DFT results

When Pd is calculated with RPBE, the DOS near E_F (about ±0.2 eV) is 2.110 states/eV per atom and the average Fermi velocity is 2.901 10⁵ m/s.
When the (110) facet of NbW₂Si₆ (C2/m, No. 12) (8.6 Å thin film) is calculated with rSCAN, the DOS near E_F (about ±0.2 eV) is 0.406 states/eV per atom.
When the (101) facet of MoCo (P4/mmm, No. 123) (4.3 Å thin film) is calculated with r2SCAN, the DOS near E_F (about ±0.2 eV) is 1.230 states/eV per atom.
When the (100) surface of CoCuSi2 (Pmn21) (6.8 Å film) is calculated with PBEsol, the DOS near E_F (about ±0.2 eV) is 0.467 states/eV per atom.
When the (112̄0) facet of CSi₇ (R3m, No. 160) (9.1 Å thin film) is calculated with PBEsol, the DOS near E_F (about ±0.2 eV) is 0.259 states/eV per atom.
We ran PBE on the (001) surface of MnFe2Co2 (C2/m) (4.5 Å film) and found that its DOS near E_F (about ±0.2 eV) is 1.153 states/eV per atom, its near-E_F spin polarization is -19.53 % and its largest single-site spin moment (m_max) is 2.772 Bohr magnetons.
When a (0001) thin film of Zr (around 13 Å in thickness) is calculated with PBE, the DOS near E_F (about ±0.2 eV) is 1.247 states/eV per atom.
We ran PBE on the (100) facet of PdNiAlBi (Pmn2₁, No. 31) (6.3 Å thin film) and found that its DOS near E_F (about ±0.2 eV) is 0.605 states/eV per atom.
We ran r2SCAN on SnSi₂ (Imma, No. 74) (remark: doubtful) and found that its DOS near E_F (about ±0.2 eV) is 0.046 states/eV per atom.
We ran r2SCAN on the (001) facet of face-centered tetragonal In (6.8 Å thin film) (remark: doubtful: the k-mesh, or the interpolation on it, may be too coarse) and found that its DOS near E_F (about ±0.2 eV) is 0.414 states/eV per atom.
We ran r2SCAN on the (100) facet of Ni₃IrGe₂Si₂ (I4mm, No. 107) (6.9 Å thin film) and found that its DOS near E_F (about ±0.2 eV) is 0.481 states/eV per atom.
We ran LDA on the (010) facet of CoCuGeSi (Pmn2₁, No. 31) (5.6 Å thin film) and found that its DOS near E_F (about ±0.2 eV) is 0.732 states/eV per atom.